DFT results

Heusler Cu2ZrAl by HSE06 (remark: not checked against measurements) -> ballistic conductance per unit area across the (001) plane 0.559 ×10¹⁵ S/m², ballistic conductance per unit area across the (110) plane 0.599 ×10¹⁵ S/m², ballistic conductance per unit area across the (111) plane 0.634 ×10¹⁵ S/m², ballistic conductance per area, mean over all planes 0.602 ×10¹⁵ S/m²
PdAl2 (Fm-3m, no. 225) by r2SCAN (remark: not checked against measurements) -> ballistic conductance per unit area across the (001) plane 0.963 ×10¹⁵ S/m², ballistic conductance per unit area across the (110) plane 0.924 ×10¹⁵ S/m², ballistic conductance per unit area across the (111) plane 0.974 ×10¹⁵ S/m², ballistic conductance per area, mean over all planes 0.954 ×10¹⁵ S/m²